According to vdW-DF2, MgZn₃O₄ [P-4m2, tetragonal] ((001) in-plane biaxial strain of +3%) has a total energy per atom referenced to zero strain of 7.056 meV atom⁻¹ and an average of the two in-plane principal stresses (tension taken as positive) of 2.930 GPa.
At the PBEsol level, NaLaVO₄ [P4/nmm, tetragonal] (-2.25% strain along [001], no Poisson relaxation) (remark: not the ground state; doubtful) shows a total energy per atom referenced to zero strain of 2.846 meV atom⁻¹ and a stress along the uniaxial loading direction (positive for tension) of -3.304 GPa.
At the MACE-MPA-0 (machine-learned potential) level, Ru₃RhSn₈ [P422, tetragonal] ((100)-plane biaxial strain: +2%, cell clamped out of plane) shows a total energy per atom referenced to zero strain of 12.76 meV atom⁻¹ and an average of the two in-plane principal stresses (tension taken as positive) of 4.864 GPa.
According to PET-OMAD-S (machine-learned potential), infinite-layer SrCuO₂ ((001) in-plane biaxial strain of -1.6%) has a total energy per atom referenced to zero strain of 7.612 meV atom⁻¹ and an average of the two in-plane principal stresses (tension taken as positive) of -6.167 GPa.